At the r2SCAN, with independent particles level, Sc2SiI2 (R-3m) (gap: own, wavelength: 193, period: 100, width: 30, height: 150) shows a film's refractive index n at 193 nm of 1.79 and a film's extinction coefficient k at 193 nm of 0.99.